Formula  Space group  Method  ΘD (elastic) [K]
InGaAl2Sb3As  Cm  MACE-MPA-0 (machine-learned potential)  214.3
Zr2TiAg intermetallic  P4/mmm  HSE06  343.9
HfPdGeSi  Pmn21  r2SCAN  287.6
Pb4CdSTe4  R3m  PBEsol  170.3
Cs3TaS2Po2  Fmm2  PBEsol  95.80
LiScAlBiO6  R3  MACE-MPA-0+D3(BJ) (machine-learned potential)  502.8
LiCd2InS4  I-42m  PBEsol  233.0
La3RuSb (lanthanum ruthenium antimonide)  Pm-3m  HISS  193.8
HfPtO4  I41md  SG4  413.6
Cs2CaMgBi2 intermetallic  P-4m2  PBEsol  132.6
Sc2SbS  R3m  PBEsol  359.9
AgHg2InSe4 (silver mercury indium selenide)  Cm  PET-OMat-S (machine-learned potential)  154.3